Computed values

intermetallic ZnSc2In (space group No. 47) by MACE-MPA-0 (machine-learned potential) (remark: without LO-TO splitting) → highest optical phonon frequency at Γ 190 cm⁻¹
intermetallic ScIrGa2 (space group No. 63) by r²SCAN → D(E) averaged from about 0.2 eV below to about 0.2 eV above EF 0.545 states/eV per atom
strontium hafnium oxide (Sr6HfO8) (space group No. 225) by TASK → computed band-gap energy 5.69 eV
lanthanum yttrium iron silicide (La2YFe3Si6) (space group No. 12), shear strain of +3.38% between the [100] and [010] directions by DFT-LDA → D(E) averaged from about 0.4 eV below to about 0.4 eV above EF 0.750 states/eV per atom
MgZnSe2 (space group R3m) by GGA-PBEsol → directionally averaged long-wavelength refractive index 2.452
MoInOCl4 (space group C2) by rVV10 → net magnetization 0.14 μB/atom
indium scandium molybdenum oxide (InScMo2O8) (space group No. 164) by GGA-PBEsol → bulk modulus K 38 GPa
ruthenium tungsten oxide (Ru3WO8) (space group No. 71) by DFT-LDA → D(E) averaged from about 0.4 eV below to about 0.4 eV above EF 0.506 states/eV per atom